Calculated properties

At the PBE level, La2ScAlO6 [I4/m] (+3% biaxial strain in the (001) plane) shows a hole mass (harmonic mean over directions) of 3.572 m_e, an energy relative to the unstrained cell of 18.32 meV/atom and a mean in-plane stress, positive in tension of 7.498 GPa.

At the PET-OMat-S+D3(BJ) (machine-learned potential) level, ferroelectric LiNbO3 (-0.8% uniaxial strain parallel to [0001]) shows an energy relative to the unstrained cell of 0.352 meV/atom and a uniaxial stress, positive in tension of -1.373 GPa.

At the r2SCAN+D3(BJ) level, CaMg14Nb [P-6m2] (+0.8% biaxial strain in the (0001) plane) shows a density of states within about 0.4 eV of the Fermi level of 0.560 states/eV per atom, an energy relative to the unstrained cell of 0.944 meV/atom and a mean in-plane stress, positive in tension of 0.804 GPa.

At the HSE06 level, wurtzite SiC (B4-type starting model) shows a computed smallest direct gap of 5.070 eV. In the lab, SiC (cubic, F-43m) shows a smallest direct gap of 6.0 eV (300 K).

At the PBE level, B1 LuSe shows a density of states within about 0.2 eV of the Fermi level of 0.492 states/eV per atom, a mean Fermi velocity of 8.352 10⁵ m/s, a shear modulus (Hill average) of 22.14 GPa, a Young's modulus (Hill average) of 61.01 GPa, an elastic constant C11 of 207.3 GPa and an elastic constant C12 of 21.42 GPa.

According to optB86b-vdW, GeSi3 [R3m] has a computed band gap of 0.56 eV.

According to Stillinger-Weber (force field), Hg2Zn2S3Se [P3m1] (+2.4% biaxial strain in the (11-20) plane, other dimensions held) has an energy relative to the unstrained cell of 13.55 meV/atom and a mean in-plane stress, positive in tension of 3.658 GPa.

According to r2SCAN+D3(BJ), Hf3 S1 Se5 [R3] (+1% equibiaxial strain in (0001)) has a strain normal to the (0001) plane of -0.444 %.

According to PBEsol, SrZn2CO [P3m1] has a lattice constant a of 3.584 Å, a lattice constant c of 6.427 Å, a density of 5.724 g/cm³ and a mean distance to the nearest neighbour of 2.193 Å.

At the PBE level, a sheet of SnSe (+0.75% biaxial strain in its plane) shows an ionization energy of 4.34 eV.

At the PBEsol level, ordered Al0.5Ga0.5VSe4 [C2] shows a lattice constant a of 7.709 Å, a lattice constant b of 10.15 Å, a lattice constant c of 7.710 Å, a density of 4.570 g/cm³, a mean distance to the nearest neighbour of 2.300 Å and a β of the conventional cell of 90.02 °.

According to RPBE, O6 Rb1 Ru2 [Fd-3m] (remark: doubtful: it includes the strain energy of another functional's geometry) has a formation energy of -1.08 eV per atom.